formula  system  method  remark  segregation energy from the same sort of site in bulk Al₃Sc (negative if bound) at the most stable site [eV]
L12 Al₃Sc Σ5 (210)[001] STGB containing Co substituted for Al  solute coverage 0.89 atoms/nm²  RPBE  not checked against measurements  -0.95